Calculated properties

A tin-for-selenium substitution (Sn$_{\mathrm{Se}}$) in orthorhombic Sb$_{2}$Se$_{3}$ (Wyckoff 4c, CN = 3 (Sb), d$_{avg}$ = 2.87 Å) was studied in HSE06, where its (0/4+) charge transition level above the VBM equals 0.64 eV and its (0/4+) charge transition level below the CBM equals 0.81 eV.

Within PBEsol on HSE06 geometries, a scandium-for-zirconium substitution paired with a vacant oxygen site (Sc$_{\mathrm{Zr}}$–Va$_{\mathrm{O}}$) in monoclinic ZrO$_{2}$ (charge +2, spin 1/2, on the O site with 3 Zr at a mean 2.09 Å, about C1 symmetry, nucleus: Zr with 7 O at 2.05 to 2.36 Å, 2.36 Å from the atom with the most spin) is found to have a ⁹¹Zr nuclear quadrupole coupling constant (NQCC) of -34.8 MHz and a site spin magnetisation (Voronoi-cell integration) of -0.007 electrons.